First-principles data

solution-phase reaction H₂O + GeH₂(SiH₃)₂ → GeH₂(OH)(SiH₃) + SiH₄ (solvent: water), 1 molar in pure water, molecules treated as undissociated, explicit solvent omitted; PBE0-D3(BJ)/SMD//B3LYP-D4 (remark: checked against only a few measurements); G(products) − G(reactants) at 25 °C 12.1 kJ mol⁻¹
aqueous reaction H2O + Al(OH)2(OAl(OH)2(H2O))(H2O) → Al(OH)3(H2O) + Al(OH)3(H2O), 1 molar in pure water, molecules treated as undissociated, explicit solvent omitted; ωB97M-V/C-PCM//B3LYP-D4 (remark: checked against only a few measurements); G(products) − G(reactants) at 25 °C 46.8 kJ mol⁻¹
solution-phase reaction SiF₃(OSiH₃) + H₂O₂ → SiF₃(OOH) + SiH₃(OH) (solvent: water), 1 molar in pure water, molecules treated as undissociated, explicit solvent omitted; PBE0-D3(BJ)/SMD//B3LYP-D4 (remark: checked against only a few measurements); G(products) − G(reactants) at 25 °C 44.5 kJ mol⁻¹
solution-phase reaction HF + GeF(OH)₂(OSiH₃) → SiH₃(OH) + GeF₂(OH)₂ (solvent: water), 1 molar in pure water, molecules treated as undissociated, explicit solvent omitted; DLPNO-CCSD(T)/CBS//B3LYP-D4 plus ωB97M-V/SMD solvation (remark: checked against only a few measurements; the continuum hydrates HF too weakly); G(products) − G(reactants) at 25 °C -12.5 kJ mol⁻¹
the aqueous reaction CH3C(O)OOH + Ge(SiH3)3(SiH2OH) → CH3COOH + Ge(SiH3)3(OSiH2OH), undissociated molecules at 1 mol/L in pure water, no explicit solvent; r2SCAN-D4/SMD//B3LYP-D4 (remark: checked against only a few measurements); G(products) − G(reactants) at 25 °C -416.7 kJ mol⁻¹
reaction Si(OH)₃(CH₃) + H₃PO₄ → Si(OH)₂(CH₃)(OP(O)(OH)₂) + H₂O in aqueous solution, 1 molar in pure water, molecules treated as undissociated, explicit solvent omitted; r2SCAN-D4/SMD//B3LYP-D4 (remark: checked against only a few measurements); G(products) − G(reactants) at 25 °C 1.5 kJ mol⁻¹
HF + Zn(OH)(OIn(OH)₂(H₂O))(H₂O)₂ → In(OH)₃(H₂O) + ZnF(OH)(H₂O)₂ in aqueous solution, 1 molar in pure water, molecules treated as undissociated, explicit solvent omitted; r2SCAN-D4/SMD//B3LYP-D4 (remark: checked against only a few measurements; the continuum hydrates HF too weakly); G(products) − G(reactants) at 25 °C 11.6 kJ mol⁻¹
solution-phase reaction HF + Ge(OH)(GeH₃)₂(SiH₃) → GeH₄ + GeF(OH)(GeH₃)(SiH₃) (solvent: water), 1 molar in pure water, molecules treated as undissociated, explicit solvent omitted; r2SCAN-D4/SMD//B3LYP-D4 (remark: checked against only a few measurements; the continuum hydrates HF too weakly); G(products) − G(reactants) at 25 °C -43.3 kJ mol⁻¹
solution-phase reaction NH₂OH + SiH₂(SiH₃)₂ → SiH₂(ONH₂)(SiH₃) + SiH₄ (solvent: water), 1 molar in pure water, molecules treated as undissociated, explicit solvent omitted; r2SCAN-D4/SMD//B3LYP-D4 (remark: checked against only a few measurements); G(products) − G(reactants) at 25 °C -55.9 kJ mol⁻¹
the aqueous reaction H3PO4 + Ta(O)(OH)2(NHTa(O)(OH)2) → Ta(O)(OH)2(OP(O)(OH)2) + Ta(O)(OH)2(NH2), undissociated molecules at 1 mol/L in pure water, no explicit solvent; ωB97M-V/SMD//B3LYP-D4 (remark: checked against only a few measurements); G(products) − G(reactants) at 25 °C -46.8 kJ mol⁻¹; electronic reaction energy ΔE -58.0 kJ mol⁻¹
the aqueous reaction HF + In(OH)2(OGa(OH)2(H2O))(H2O) → GaF(OH)2(H2O) + In(OH)3(H2O), undissociated molecules at 1 mol/L in pure water, no explicit solvent; ωB97M-V/SMD//B3LYP-D4 (remark: checked against only a few measurements; the continuum hydrates HF too weakly); G(products) − G(reactants) at 25 °C -8.2 kJ mol⁻¹; electronic reaction energy ΔE 22.5 kJ mol⁻¹
solution-phase reaction H₂O + SiCl(OSiH₃)₃ → HCl + Si(OH)(OSiH₃)₃ (solvent: water), 1 molar in pure water, molecules treated as undissociated, explicit solvent omitted; DLPNO-CCSD(T)/CBS//B3LYP-D4 plus ωB97M-V/SMD solvation (remark: checked against only a few measurements); G(products) − G(reactants) at 25 °C -8.7 kJ mol⁻¹
solution-phase reaction Si(CH₃)(OSiH₃)₃ + HCl → SiCl(CH₃)(OSiH₃)₂ + SiH₃(OH) (solvent: water), 1 molar in pure water, molecules treated as undissociated, explicit solvent omitted; PBE0-D3(BJ)/SMD//B3LYP-D4 (remark: checked against only a few measurements); G(products) − G(reactants) at 25 °C 4.9 kJ mol⁻¹
the aqueous reaction HF + Si(OSiH3)3(NHSiH3) → SiF(OSiH3)3 + SiH3(NH2), undissociated molecules at 1 mol/L in pure water, no explicit solvent; ωB97M-V/SMD//B3LYP-D4 (remark: checked against only a few measurements; the continuum hydrates HF too weakly); G(products) − G(reactants) at 25 °C -66.6 kJ mol⁻¹; electronic reaction energy ΔE -57.2 kJ mol⁻¹
solution-phase reaction H₂O₂ + Ge(GeH₃)₃(SiH₂OH) → H₂O + Ge(GeH₃)₃(OSiH₂OH) (solvent: water), 1 molar in pure water, molecules treated as undissociated, explicit solvent omitted; LC-ωPBE-D3(BJ)/SMD//B3LYP-D4 (remark: checked against only a few measurements); G(products) − G(reactants) at 25 °C -431.6 kJ mol⁻¹
aqueous reaction HCl + [Si(OH)3(OIn(OH)3)]⁻ → Si(OH)4 + [InCl(OH)3]⁻, 1 molar in pure water, molecules treated as undissociated, explicit solvent omitted; PBE0-D3(BJ)/SMD//B3LYP-D4 (remark: checked against only a few measurements); G(products) − G(reactants) at 25 °C -78.7 kJ mol⁻¹